Formula & Space group & Case & Functional & Remark & Result \\
\hline
orthorhombic Y₅Co₂Pt & Fmmm, no. 69 & neutral Pt vacancy defect (Vac_Pt), 32-atom supercell, referenced to the pure elements & OFR2 & doubtful: it includes the strain energy of another functional's geometry & formation enthalpy 3.82 eV \\
trigonal ordered Hf₀.₈Zr₀.₂S₁.₆Te₀.₄ & P3m1, no. 156 & substitutional Se on the S site (Se_S) (site 2 of 8), on 1 of 24 sublattice sites & SCAN+rVV10 & - & electronic DOS in a window of about ±0.4 eV centered on the Fermi energy 0.216 states/eV per atom \\
orthorhombic Ru₅Ir₆Co & Immm, no. 71 & - & DFT-r2SCAN & - & electronic DOS in a window of about ±0.4 eV centered on the Fermi energy 0.922 states/eV per atom; spin polarisation near the Fermi level -6.85 %; maximum spin magnetic moment on a single atom 1.915 μ_B \\
HgZn4SeTe4 & R3m & (11-20) surface, 8.6 Å film & DFT-HSE06 & - & electron affinity 3.54 eV \\
rhombohedral ordered In₀.₂₅Al₀.₇₅P₀.₇₅Sb₀.₂₅ & R3m, no. 160 & substitutional Mg on the Al site (Mg_Al) (next to 4 P), on 1 of 12 sublattice sites & DFT-PBEsol & doubtful: the moment doesn't fit the electron count, so bands are partly filled on this k-mesh & M_tot per cell 0.553 μ_B; maximum spin magnetic moment on a single atom 0.054 μ_B \\
ordered Sn₀.₅Ge₀.₅Bi₂Te₄ & - & substitutional Zr on the Bi site (Zr_Bi) (site 2 of 2) in a sheet, on 1 of 8 sublattice sites & DFT-PBEsol & doubtful & electron work function 4.16 eV \\
hexagonal TiIrSi & P-6m2, no. 187 & - & PET-MAD-S 1.6 (machine-learned potential) & - & bulk elastic modulus 178 GPa \\
tetragonal Ta₂WAl(110) slab & P4/mmm, no. 123 & 9.4 Å slab & DFT-r2SCAN & - & mean distance to the closest neighbouring atom 2.705 Å; film thickness measured between the outermost atomic centers 7.837 Å; closest atom–atom distance 2.659 Å \\